Calculated properties

Crystal, Symmetry, System, Method, Result
CaMgB8, No. 31, -, PBEsol, mixing enthalpy with respect to Pnma MgB4 and Pnma CaB4 16.28 meV per atom
YFe2GeP, I4mm, "(100) surface, 3.9 Å film", PBEsol+SOC, vacuum work function 4.16 eV